Computed values

TiN(111) terminated by a full O overlayer where the next N plane would sit, with one H per three O, reaction O-H* + Ta(NMe2)5 → O-Ta(NMe2)4* + HNMe2 (Ta(NMe2)5 = pentakis(dimethylamido)tantalum), 0.93 nm² supercell by optB88-vdW//r2SCAN+rVV10 (remark: not checked against measurements; crowded by its periodic images) -> ΔE_rxn (separated reactants → separated products) -1.12 eV
non-crystalline Si3N4, reaction Si-N + HCl → Si-Cl + H-N of one molecule with one Si-N bond, single reaction site picked for a low TS: breaking bond 1.65 Å, first shell of attacked Si 4 N, first shell of leaving N 3 Si, angles to the bond at leaving atom 118° and 132° by rev-vdW-DF2 on r2SCAN+rVV10 geometries (remark: the same calculation in r2SCAN+rVV10 missed its lab check on reaction energies; a learned potential made the glass; the molecule falls apart with no barrier; the attacked bond doesn't fully break) -> Δ_rE relative to the infinitely separated molecule and glass, negative if exoergic 0.02 eV
the reaction HCN* → CN* + H* on Ru(0001) by RPBE//rev-vdW-DF2 (remark: not checked against measurements) -> Δ_rE for separately adsorbed species -0.16 eV
*AlH(CH3)2 → *Al(CH3)2 + *H on the Al/Ir-terminated IrAl(110) facet by rev-vdW-DF2 (remark: this method puts whole depositions too far uphill; a bond is so stretched that an adsorbate may be little more than its pieces) -> Δ_rE for separately adsorbed species -0.04 eV
the reaction SiH2N(C(CH3)(NCH3))(CH3)* → Me-amd* + SiH2* on Ni(111), Me-amd: N,N'-dimethylacetamidinate by RPBE//rev-vdW-DF2 (remark: not checked against measurements) -> Δ_rE for separately adsorbed species 0.03 eV
hfac ligand loss from Ir(hfac)(CO)* to give Ir(CO)* and hfac* on Ir(111), hfac: hexafluoroacetylacetonate by rev-vdW-DF2 (remark: this method puts whole depositions too far uphill) -> Δ_rE for separately adsorbed species 0.27 eV
*C2H5 + *O → *CH3CH + *OH on Rh(111) by RPBE//rev-vdW-DF2 (remark: not checked against measurements) -> Δ_rE for separately adsorbed species 0.09 eV
*SiH3 → *SiH2 + *H on the Co/Si-terminated CoSi2(110) facet by RPBE//rev-vdW-DF2 (remark: not checked against measurements) -> Δ_rE for separately adsorbed species 0.06 eV